Co (P63/mmc), C trapped at a vacancy, ferromagnetic | r2SCAN on rescaled RPBE geometries (remark: not checked against measurements; this functional tends to overestimate metals' moments) | log10 of the vacancy concentration per host atom required to trap 50% of the C at 100 °C -5.1 | log10 of the vacancy concentration per host atom required to trap 50% of the C at 400 °C -3.3 | log10 of the vacancy concentration per host atom required to trap 50% of the C at 800 °C -2.4
Ta5N6 (P6_3/mcm), carbon trapped by the nitrogen vacancy | RPBE on rescaled r2SCAN geometries (remark: not checked against measurements; the real crystal is probably full of vacancies, unlike this ideal one) | log10 of the vacancy concentration per host atom required to trap 50% of the C at 100 °C -68.9 | log10 of the vacancy concentration per host atom required to trap 50% of the C at 400 °C -38.3 | log10 of the vacancy concentration per host atom required to trap 50% of the C at 800 °C -24.2
WN (Pm-3m), carbon trapped by the nitrogen vacancy | r2SCAN+rVV10 on rescaled r2SCAN geometries (remark: not checked against measurements) | log10 of the vacancy concentration per host atom required to trap 50% of the C at 100 °C -16.0 | log10 of the vacancy concentration per host atom required to trap 50% of the C at 400 °C -9.2 | log10 of the vacancy concentration per host atom required to trap 50% of the C at 800 °C -6.1
MoN (Pnma), carbon trapped by the nitrogen vacancy | PBEsol on rescaled r2SCAN geometries (remark: not checked against measurements) | log10 of the vacancy concentration per host atom required to trap 50% of the C at 100 °C -61.5 | log10 of the vacancy concentration per host atom required to trap 50% of the C at 400 °C -34.0 | log10 of the vacancy concentration per host atom required to trap 50% of the C at 800 °C -21.2
TaN (P-62m), C trapped at a vacancy of N | RPBE on rescaled r2SCAN geometries (remark: not checked against measurements; the lowest interstitial has a host atom off its site, which may take a high barrier to reach; in the undisturbed crystal it would dissolve less, bind to vacancies much more strongly and perhaps move faster) | log10 of the vacancy concentration per host atom required to trap 50% of the C at 100 °C -53.9 | log10 of the vacancy concentration per host atom required to trap 50% of the C at 400 °C -29.6 | log10 of the vacancy concentration per host atom required to trap 50% of the C at 800 °C -18.3